{"formula": "NbCl2Br2", "sg": "Cm", "xc": "PBE+D3(BJ)", "unit-cell edge length a [angstrom]": 12.08, "b [angstrom]": 6.964, "unit-cell edge length c [angstrom]": 8.454, "crystallographic density Dx [g/cm^3]": 4.042, "average nearest-neighbor distance [angstrom]": 2.440, "angle β between the conventional lattice vectors a and c [deg]": 131.6}
{"formula": "Ba2ScTaO6", "sg": "P4/mmm", "case": "-3.6% biaxial strain in the (001) plane, other dimensions held", "xc": "r2SCAN meta-GGA", "E_strained − E_unstrained [meV per atom]": 54.02, "half-trace of the in-plane stress tensor (compression negative) [GPa]": -18.94}
{"formula": "TaNi3", "sg": "Fm-3m", "xc": "PET-OMat-S (machine-learned potential)", "remark": "without LO-TO splitting", "top zone-centre optical mode [cm⁻¹]": 232}
{"formula": "NbVSe5", "sg": "Cm", "xc": "WC", "E_f [eV/atom]": -0.35}